Computed values

| crystal | symmetry | case | functional | remark | result |
|---|---|---|---|---|---|
| In3Ga2Sb5 | C2 | (100) surface, 10.1 Å film | GGA-PBEsol | - | mean distance to the nearest neighbour 2.780 Å; distance between the film's outermost nuclei 8.983 Å; shortest distance between two atoms 2.681 Å |
| (010)-oriented TiVO₄ surface | Cmmm | thickness t = 9.9 Å | GGA-PBE | - | mean distance to the nearest neighbour 1.897 Å; distance between the film's outermost nuclei 8.976 Å; shortest distance between two atoms 1.802 Å |
| (001)-oriented FeSi-type chromium monosilicide surface | - | thickness t = 11.4 Å | GGA-PBEsol | doubtful | mean distance to the nearest neighbour 2.300 Å; distance between the film's outermost nuclei 9.971 Å; shortest distance between two atoms 2.207 Å |
| WMo2Si6 | Immm | (001) surface, 19.2 Å film | GGA-PBEsol | - | mean distance to the nearest neighbour 2.570 Å; distance between the film's outermost nuclei 17.49 Å; shortest distance between two atoms 2.503 Å |
| (100)-oriented Sr₂ZrTiO₆ surface | I4/m | thickness t = 5.6 Å | GGA-PBEsol | - | mean distance to the nearest neighbour 2.000 Å; distance between the film's outermost nuclei 4.773 Å; shortest distance between two atoms 1.762 Å |
| (100)-oriented LaZnSbO surface | P4/nmm | thickness t = 8.5 Å | GGA-PBE | - | mean distance to the nearest neighbour 2.472 Å; distance between the film's outermost nuclei 6.819 Å; shortest distance between two atoms 2.227 Å |
| As₂Se₃ (arsenic selenide) | P2₁/c | ultrathin sheet, 2-layer | PBE+D3(BJ) | - | mean distance to the nearest neighbour 2.425 Å; height between the outermost atoms 8.049 Å; mean spacing of the layers 4.885 Å |
| (100)-oriented ZrPtGe₂ surface | Pmn2₁ | thickness t = 6.2 Å | GGA-PBE | - | mean distance to the nearest neighbour 2.656 Å; distance between the film's outermost nuclei 4.575 Å; shortest distance between two atoms 2.578 Å |
| BaSrO₂ | - | film with its surfaces parallel to the (112̄0) planes, approximately 8 Å thick, {110} in cubic notation, with calcium replacing the outermost barium | GGA-PBE | - | mean distance to the nearest neighbour 2.356 Å; height between the outermost atoms 5.493 Å; distance from a replaced site to the nearest atom of the rest of the film 2.322 Å |
| 3R-MoSSe | R3m | sheet, 3 layers | PBE+D3(BJ) | - | mean distance to the nearest neighbour 2.446 Å; height between the outermost atoms 15.57 Å; mean spacing of the layers 6.166 Å |
| (112̄0)-oriented Na₃Li₃Bi₂ surface | P6̄m2 | thickness t = 7.8 Å | GGA-PBE | - | mean distance to the nearest neighbour 2.925 Å; distance between the film's outermost nuclei 5.769 Å; shortest distance between two atoms 2.764 Å |
| (110)-oriented zinc-blende ZnS surface | - | thickness t = 3.8 Å | GGA-PBE | - | mean distance to the nearest neighbour 2.266 Å; distance between the film's outermost nuclei 2.206 Å; shortest distance between two atoms 2.266 Å |
| (112̄0)-oriented CdHgSSe surface | R3m | thickness t = 4.2 Å | LDA | - | mean distance to the nearest neighbour 2.462 Å; distance between the film's outermost nuclei 2.663 Å; shortest distance between two atoms 2.426 Å |
| (112̄0)-oriented In₂Ga₂AlP₅ surface | R3m | thickness t = 4.0 Å | GGA-PBE | - | mean distance to the nearest neighbour 2.371 Å; distance between the film's outermost nuclei 2.778 Å; shortest distance between two atoms 2.304 Å |
| AuAl | - | (001) film, about 12 Å thick, with Cd for the outermost Al | GGA-PBEsol | - | mean distance to the nearest neighbour 2.591 Å; height between the outermost atoms 11.80 Å; distance from a replaced site to the nearest atom of the rest of the film 2.773 Å |
| (112̄0)-oriented PbSnSSe surface | R3m | thickness t = 8.4 Å | GGA-PBEsol | - | mean distance to the nearest neighbour 2.692 Å; distance between the film's outermost nuclei 6.471 Å; shortest distance between two atoms 2.624 Å |